Formula & System & Theory & Remark & Calculated band gap change due to dopant-induced lattice strain alone [eV] \\
\hline
GaAs (F-43m) with Al on 1.56% of the Ga sites (3.4×10²⁰ cm⁻³) & periodic array of neutral dopants, at the undoped r2SCAN lattice & r2SCAN & not checked against measurements & 0.000 \\